Calculated properties

1. amorphous MoO₃ with an OH density of 4.1 nm⁻², as a model of native Mo oxide, tetrakis(tert-butoxo)hafnium adsorbed, 1.46 nm² surface unit cell: r2SCAN+rVV10 (remark: one patch of a glass that a learned potential made) shortest distance from the molecule's Hf to the surface's O 2.23 Å, shortest distance from the molecule's O to the surface's Mo 2.16 Å, shortest distance from the molecule's O to the surface's H 1.46 Å, max. Δd/d0 of the molecule's Hf-O bonds on adsorption 11 %, net Bader charge on the adsorbed molecule 0.23 e
2. In-Ga-Zn oxide (amorphous, 2:1:1 metal atomic ratio), O atom (bonded to 1 In, 1 Ga and 1 Zn at 1.86 to 2.18 Å), non-defective cell, melt-quench realization 1: r2SCAN with semicore states (remark: such values missed their lab check; a learned potential made the glass) ¹⁷O QCC (C_Q) 4.65 MHz
3. gas-phase reaction ZnCl(NEt2) → Zn(NEt2) + Cl: a collision-limit estimate on ωB97M(2)//PBE0-D3(BJ) (remark: not checked against measurements) log10 of an upper bound on the high-pressure rate constant in s⁻¹ at 200 °C -33.0, log10 of an upper bound on the high-pressure rate constant in s⁻¹ at 300 °C -24.2, log10 of an upper bound on the high-pressure rate constant in s⁻¹ at 400 °C -18.0
4. the aqueous cleavage of the Si-H bond of Si(SiH3)(SnH3)(OH)-H (a cluster model of SiGeSn) by water, 3 further explicit waters, in pure water, an alternative to the lowest path found, associative path: r2SCAN-D4/SMD//B3LYP-D4 (remark: this method missed its lab check; a structure keeps a stray imaginary mode) Gibbs free energy barrier at 25 °C (largest rise from the reactants or any preceding minimum) 89.7 kJ mol⁻¹
5. amorphous indium zinc oxide with an atomic In:Zn ratio of 1:2, In atom (neighbours O at 2.07, 2.09, 2.18, 2.21 and 2.28 Å; nearest metal Zn at 3.08 Å; 5.03 Å from the defect) at an O vacancy (charge +1; the missing O was bonded to 3 In and 2 Zn; nearest metals Zn at 1.8 Å, In at 2.2 Å, In at 2.4 Å, Zn at 2.5 Å and In at 2.7 Å): r2SCAN meta-GGA (remark: a learned potential made the glass; it may ionize in a larger cell; this form is never the stable one in HSE06) local s spin magnetization inside the PAW sphere 0.001 electrons, p spin population ρp inside the atom's PAW sphere 0.000 electrons, d component of the site-projected spin magnetisation (PAW sphere) 0.000 electrons
6. gas-phase dissociative ionization e⁻ + SiCl3(OiPr) → SiCl3⁺ + OiPr + 2 e⁻: B2GP-PLYP-D3(BJ)//ωB97X-D3(BJ) (remark: not checked against measurements) thermochemical threshold at 0 K 12.97 eV
7. Ga and Gd co-doped wurtzite AlN (12.5% and 12.5% of cation sites, respectively), zero stress, one Al₃₆Ga₆Gd₆N₄₈ special quasirandom structure (SQS): HSE06 hybrid DFT (remark: not checked against measurements) unit-cell dimension a 3.207 Å, c-axis length 5.106 Å
8. fluorosilicate glass (SiOF) with 7% F (modelled as Si36F8O68), reaction Si-F + NH3 → Si-NH2 + HF of one molecule with one Si-F bond, at one 1.58 Å bond picked for a low transition state, with the attacked Si bonded to F at 1.58, O at 1.60, O at 1.61 and O at 1.62 Å, and the leaving F to Si at 1.58 Å, the 2nd of 2 such: transition-state theory on r2SCAN+rVV10 (remark: not checked against measurements; the glass is a bond-switching model; other bonds change too; may be several orders of magnitude too high; the highest of 2 saddles; rough, as the saddle's unstable mode wasn't resolved; no tunnelling or back reaction) log10(k/s⁻¹) at 25 °C, with the molecule already next to the bond -2.3, log₁₀ k_eff (effective rate per bond in s⁻¹, equilibrium with 1 bar gas, 25 °C) -3.4
9. CH3CH2CH2 adsorbed on N-terminated ε-TaN(10-11): rev-vdW-DF2 net charge of the adsorbed species by Bader analysis -0.45 e, ΔΦ (after minus before adsorption) at one adsorbate per 1.12 nm² -0.53 eV, largest harmonic frequency of the adsorbed species 3027 1/cm
10. one Mg atom on free-standing monolayer 1T-TiS2 with one S vacancy in the upper face: RPBE on r2SCAN+rVV10 geometries (remark: not checked against measurements; a trap on the path costs more to leave; assumes that the spin changes freely) through-sheet diffusion barrier from above, starting at the landing site 1.49 eV, through-layer migration barrier for an atom landing on the lower face, relative to its landing site 2.07 eV
11. gas-phase dissociative ionization e⁻ + C6H5Br → Ph⁺ + Br + 2 e⁻, parent molecule: bromobenzene: r2SCAN-D4//ωB97X-D3(BJ) thermochemical threshold at 0 K 11.62 eV
12. gaseous NBr3: PBE0-D3(BJ) permanent dipole moment 0.53 D, highest occupied molecular orbital eigenvalue, ε_HOMO -7.72 eV, computed HOMO-LUMO energy gap 4.09 eV, ZPE 13.2 kJ mol⁻¹, molar entropy under standard conditions of pressure, 298 K 331 J/(mol K), harmonic wavenumber of the strongest infrared band 607 1/cm
13. the aqueous cleavage of the Si-O bond of SiH2(OH)-OSiH3 (a cluster model of hydrogen silsesquioxane) by F⁻, 3 further explicit waters, etchant at 1 mol/L, associative path: ωB97M-V/C-PCM//B3LYP-D4 (remark: this method missed its lab check; rough, as its top isn't a saddle) Gibbs free energy barrier at 25 °C (largest rise from the reactants or any preceding minimum) 56.8 kJ mol⁻¹, per-bond log10 TST rate (rate in s⁻¹) for 1 M etchant at T = 25 °C 2.8
14. amorphous indium zinc oxide with an atomic In:Zn ratio of 1:3, O atom (bonded to 1 In and 3 Zn; 3.02 Å from the defect) at an O vacancy holding two H (charge +2; as one H on metal and a hydroxyl; the missing O was bonded to 2 In and 2 Zn; nearest metals Zn at 1.8 Å, Zn at 2.3 Å, In at 2.5 Å, In at 2.6 Å and Zn at 2.8 Å): r2SCAN meta-GGA (remark: such values missed their lab check; a learned potential made the glass) ¹⁷O QCC (C_Q) 2.78 MHz, quadrupolar asymmetry 0.60
15. bare Ru(0001), (cyclopentadienyl)trimethoxohafnium adsorbed on a full inhibitor layer of butanethiol (bound by BuSH → C4H9S* + ½ H2; 5.7 per nm²), 1.57 nm² cell: transition-state theory on optB88-vdW//r2SCAN+rVV10 (remark: not checked against measurements; with estimated vibrations) lg(k_des/s⁻¹), molecular desorption, T = 150 °C 11.2, lg(k_des/s⁻¹), molecular desorption, T = 250 °C 12.6
16. low-density a-InGaZnO₄ (ρ = 5.24 g/cm³), Ga atom (bonded to 4 O; 3.58 Å from the defect) at an O vacancy holding two H (charge +2; as one H on metal and a hydroxyl; the missing O was bonded to 2 Ga and 1 Zn; nearest metals Ga at 1.9 Å, Ga at 1.9 Å, Zn at 2.6 Å, In at 3.6 Å and Ga at 3.8 Å): HSE06 on r2SCAN geometries (remark: such values missed their lab check; a learned potential made the glass) NQCC C_Q for Ga-71 -21.3 MHz